Calculated properties

With r2SCAN+rVV10, we obtain for the band of the symmetric Ti-F stretch of F bonded to three Ti (the higher in wavenumber of 2 such; one mode per cell) on TiN(111), with a full layer of F in the places of the next N (0.9 nm² cell) (remark: such values missed their lab check in r2SCAN+rVV10; an idealized termination) a harmonic wavenumber of 518 cm^-1. With hybrid DFT (HSE06), we obtain for B substituting for Si, plus added H, near the SiO₂/Si(001) interface in structural model 3 (in the silicon, 3.5 Å away from interface 1) (remark: one site in one model; its depth differs with its charge) a spin-only total magnetic moment of the supercell, charge state -2 of 0.00 Bohr magnetons. Calculations on a C atom (in C2H6N; bonded to 3 H and N; one of 2 alike) of the adsorbed product of the step Ti(NMe2)4 → Ti(NMe2)3* + NMe2* on pristine Mo(110) (adsorption density 0.89 nm⁻²) with PBEsol ΔSCF on r2SCAN+rVV10 geometries (remark: not checked against measurements; the product may have lower forms) yield a core-level C 1s binding-energy shift (relative to C bonded to 3 H and N in gaseous Ti(NMe2)4, a mean over 8 such atoms, after adding the adsorbate-free surface's work function) of -0.67 eV. With binary-encounter-Bethe (BEB) theory on G0W0 levels//ωB97X-D3(BJ), we obtain for gaseous Sc(NH2)3 (name: triamidoscandium) (remark: not checked against measurements) a total EI cross section (10 eV) of 0.348 Å², a total EI cross section (12 eV) of 1.23 Å², a total EI cross section (15 eV) of 2.94 Å², a total EI cross section (20 eV) of 5.80 Å², a total EI cross section (30 eV) of 9.46 Å² and a total EI cross section (50 eV) of 12.4 Å². Calculations on the gas-phase reaction Mo(thd)3 + NH3 → Mo(NH2)(thd)2 + Hthd (thd: 2,2,6,6-tetramethyl-3,5-heptanedionato) with transition-state theory on ωB97M(2)//ωB97M-V (remark: not checked against measurements; a lower saddle may have been missed; the barrier from the reactants' complex may be much higher) yield a lg(k′/s⁻¹) at 200 °C and 100 Pa coreactant partial pressure, pseudo-first-order of -20.7, a lg(k′/s⁻¹) at 300 °C and 100 Pa coreactant partial pressure, pseudo-first-order of -17.0 and a lg(k′/s⁻¹) at 400 °C and 100 Pa coreactant partial pressure, pseudo-first-order of -14.3. Calculations on RuCl₄ adsorbed on the Al-terminated RuAl(100) surface precovered with 14.9 Al atoms/nm² (periodic surface cell of 1.07 square nanometres) with RPBE//rev-vdW-DF2 (remark: the same calculation in rev-vdW-DF2 missed its lab check on clean surfaces; an adsorbed state may be short-lived; the layer is metastable) yield an adsorption energy E_ads (negative = bound) of -4.36 eV and a change in adsorption energy relative to the clean surface (positive = weaker binding) of 1.14 eV. With binary-encounter-Bethe (BEB) theory on Hartree-Fock orbitals with an ωB97M-V threshold, we obtain for gaseous Ru(EtCp)2 (name: bis(ethylcyclopentadienyl)ruthenium) (remark: not checked against measurements) a total EI cross section (8 eV) of 0.354 Å², a total EI cross section (10 eV) of 1.73 Å² and a total EI cross section (12 eV) of 3.77 Å². Calculations on the EI fragmentation Cr(CO)₄(PH₃) + e⁻ → [CO]⁺ + Cr(CO)₃(PH₃) + 2e⁻ (gas phase) with r2SCAN-D4//ωB97X-D3(BJ) (remark: not checked against measurements) yield a thermochemical threshold at 0 K of 15.77 eV. Calculations on an O atom (bonded to 3 In and 1 Zn at 2.17 to 2.27 Å) in amorphous In-Ga-Zn oxide (In:Ga:Zn = 2:1:3) (defect-free, quenched sample 4) with DFT (r2SCAN) (remark: such values missed their lab check; a learned potential made the glass) yield a ¹⁷O quadrupolar coupling constant C_Q of -1.97 MHz and an asymmetry ηQ of the quadrupole coupling tensor of 0.43. With hybrid DFT (HSE06), we obtain for defect complex V_O + 2 F near the heterointerface of an amorphous SiO₂ film on amorphous InGaZnO₄ (3.3 Å deep in a-InGaZnO₄, measured from interface 1) (remark: one site in one model; includes a wider rearrangement of the stack; a lower structure may be missing; not checked against measurements) an Eb (positive = bound) vs. 2 isolated interstitial F atoms 5.1 Å into a-InGaZnO₄, EF at the VBM of a-InGaZnO₄ of 1.94 eV and an energy gained by binding 2 separate interstitial F atoms from 5.1 Å into a-InGaZnO₄ (positive if bound), EF at the middle of the a-InGaZnO₄ band gap of 1.94 eV. With DFT (r2SCAN), we obtain for an In atom (bonded to 5 O; to 6 O without the defect; 2.89 Å from the defect) at an O vacancy holding two H (charge +2; as one H on metal and a hydroxyl; the missing O was bonded to 3 In; nearest metals In at 2.2 Å, In at 2.3 Å, In at 2.4 Å, In at 3.2 Å and In at 3.2 Å) in amorphous-phase In₂O₃ (remark: not checked against measurements; a learned potential made the glass; without the cell's charged background, about 0.2 eV higher per unit of positive charge; with the core hole its sign may differ) an initial-state In 1s core-level binding energy shift relative to the In average in the defect-free film of 0.31 eV and an In 1s binding energy shift in the initial-state approximation, relative to the same atom without the defect of 0.47 eV. Calculations on SiHCl₂ adsorbate on the Si-terminated (011) surface of IrSi (axis setting b < a < c) precovered with 19.1 Ir atoms per nm² (periodic surface cell of 1.57 square nanometres) with rev-vdW-DF2 (remark: an adsorbed state may be short-lived) yield a sum of net atomic Bader charges over the adsorbate of 0.47 e, a ΔΦ_ads of -0.06 eV and a maximum harmonic vibrational wavenumber of the adsorbate of 2154 cm^-1. Calculations on the Mg_Si–B_Si complex in 4H-carborundum (4H polytype, charge 0, C1 symmetry, local vibrational mode: the 3rd highest of 3, mostly of atoms other than the defect's B, in a phonon gap) with PBEsol at r2SCAN's lattice (remark: its lab check passed, but had no case like this; the ground state's spin is unsure) yield a harmonic wavenumber of 650 cm^-1. Calculations on a Zn atom (bonded to 3 O; to 4 O without the defect; 3.92 Å from the defect) at an O vacancy (charge +2; the missing O was bonded to 2 Ga and 1 Zn; nearest metals Zn at 2.1 Å, Ga at 2.1 Å, Ga at 2.5 Å, Ga at 3.1 Å and Ga at 3.7 Å) in non-crystalline Ga-Zn oxide of metal composition Ga:Zn = 1:1 with HSE06 on r2SCAN geometries (remark: such values missed their lab check; a learned potential made the glass; includes a lasting rearrangement of the glass) yield a ⁶⁷Zn quadrupole coupling C_Q (eQV_zz/h) of 53.2 MHz. Calculations on the reaction Hf(N(CH3)2)4* + H* → Hf(N(CH3)2)3* + HN(CH3)2* on Si-terminated HfSi(210) (axes b < c < a) with optB88-vdW//rev-vdW-DF2 (remark: the same calculation in rev-vdW-DF2 missed its lab check; the saddle is only one stage's, and another may be higher; DFT didn't follow the whole path) yield an Ea relative to separately adsorbed reactants of 1.07 eV. Calculations on the point defect Hf_Mg in MgO (magnesium monoxide) (Fm3̄m) (charge +1, spin 1/2, about D4h symmetry, nucleus: Mg with 6 O at 2.08 to 2.14 Å, 3.02 Å from the atom with the most spin, mean of 4 alike) with PBEsol on HSE06 geometries (remark: not a gapped ground state in this method) yield a ²⁵Mg quadrupolar coupling constant CQ of 1.23 MHz and a net spin within the atom's Voronoi cell of 0.012 electrons. Calculations on one adsorbed Mg atom on the bare (100) surface of TiC with transition-state theory on RPBE with r2SCAN+rVV10's prefactor (remark: the same calculation in r2SCAN+rVV10 missed its lab check on barriers) yield a hopping rate per path in the easiest direction at 25 °C of 6.4e+08 s⁻¹, a hopping rate per path in the easiest direction at 100 °C of 3.1e+09 s⁻¹, a hopping rate per path in the easiest direction at 250 °C of 1.9e+10 s⁻¹ and a hopping rate per path in the easiest direction at 400 °C of 5.2e+10 s⁻¹. With ωB97M-V/SMD//B3LYP-D4, we obtain for the second transition state in the aqueous cleavage of the Ti-O bond of Ti(OH)2F-OTi(OH)3 (a cluster model of TiO2) by HF with H3O⁺ (3 further explicit waters, etchant at 1 mol/L, its parts already together, a path on which the metal first binds the new group; at this point: Ti-O breaks) a Wiberg bond order (WBO) of the titanium–oxygen bond to the leaving group of 0.04, an intrinsic atomic orbital (IAO) charge on the Ti center of 1.48 e and an IAO charge q(O) of the leaving atom of -0.64 e. Calculations on interstitial Br in Ti2N (P42/mnm) (another low site, Br takes a site of N and pushes that atom out, Br next to 6 Ti, host N displaced off the lattice sites, 0.04 Å from the nearest ideal N site) with DFT (r2SCAN) (remark: not checked against measurements) yield a ZPE-uncorrected site energy measured from the r2SCAN-preferred bromine site (coordination of 8 Ti and 4 N) of 0.01 eV. Calculations on a Ga atom (bonded to 5 O; to 4 O without the defect; 3.95 Å from the defect) at an O vacancy holding one H (charge +1; as H on metal; the missing O was bonded to 3 In and 1 Ga; nearest metals In at 2.1 Å, In at 2.3 Å, In at 2.3 Å, Ga at 2.4 Å and Ga at 3.7 Å) in a-In–Ga–Zn–O with cation ratio In:Ga:Zn = 3:2:1 with DFT (r2SCAN) (remark: such values missed their lab check; a learned potential made the glass) yield a quadrupole interaction constant C_Q of the ⁷¹Ga nucleus of -8.1 MHz and an asymmetry ηQ of the quadrupole coupling tensor of 0.47. With hybrid DFT (HSE06), we obtain for the point defect Lu_Hf in HfO₂ (hafnium dioxide) (Pca2₁) (charge +1, spin 1, about C1 symmetry, nucleus: O with 3 Hf at 2.05 to 2.29 Å, 2.36 Å from the atom with the most spin) (remark: a lower, rearranged state exists; the electron may be partly the host's own) an a_iso(¹⁷O) of -19.6 MHz, an anisotropic ¹⁷O hyperfine coupling constant b (A∥ = a + 2b) of -23.8 MHz, a ¹⁷O NQCC of -4.96 MHz, an asymmetry of the EFG tensor of 0.45, a net spin within the atom's Voronoi cell of 0.290 electrons and an atomic s spin population ρs (PAW sphere) of 0.007 electrons. With r2SCAN+rVV10, we obtain for Fe adsorbed on free-standing single-layer h-BN (remark: not checked against measurements) a binding energy of the free neutral atom to the sheet (positive if bound) of 0.40 eV. With RPBE, we obtain for an isolated Co adatom at a close-packed step edge of Pt(100) (remark: the same calculation in r2SCAN+rVV10 missed its lab check on barriers) an upper-terrace diffusion barrier (hopping) of 0.959 eV, an activation energy for adatom hopping along the foot of the step of 0.695 eV, a step-descent barrier by hopping, from the upper step edge of 0.956 eV, a ΔEES for the hopping mechanism, ETS(descent) − ETS(terrace) of 0.098 eV, an exchange barrier for interlayer transport down the step, measured from the upper-edge site of 0.636 eV and a saddle-point energy for step descent by exchange relative to the terrace-diffusion saddle point of -0.222 eV. With DFT (PBEsol), we obtain for the band of the Ir-H stretch of IrH bonded to 9 Ir (one mode per cell) at the reacting site after the step OH* → O* + H* (earlier: OH is adsorbed alone) on bare Ir(111) (1.0 nm² cell) (remark: such values missed their lab check in r2SCAN+rVV10; the product may have lower forms) a harmonic wavenumber of 2179 cm^-1.